Simulation summary

bare CoSi2(111), ending in a Si-Co-Si trilayer versus amorphous Si3N4 with 4.3 NH2 and 4.3 NH per nm², initial uptake of MoF6 with no inhibitor, P_prec = 10 Pa
functional: transition-state theory on optB88-vdW//r2SCAN+rVV10 (no better than guessing on published processes)
remark: r2SCAN+rVV10 missed its lab check on sticking probabilities; first steps on ideal surfaces, not a film's selectivity; one patch of a glass that a learned potential made; the slab has a lower form; this approach missed its lab check on selectivity; uptake on CoSi2(111) may be too high
log10(rate on CoSi2(111) / rate on Si3N4) at 250 °C: 0.5
log10(rate on CoSi2(111) / rate on Si3N4) at 400 °C: 1.8